At the r2SCAN+rVV10 level, monoclinic O2 S1 Sn2 (Cm) (remark: doubtful: the cell and its end members may not have kept one structure) shows an energy of mixing ΔE_mix (reference states: Sn2O3 and Sn2S3, both in space group C2/m) of 49.39 meV/atom.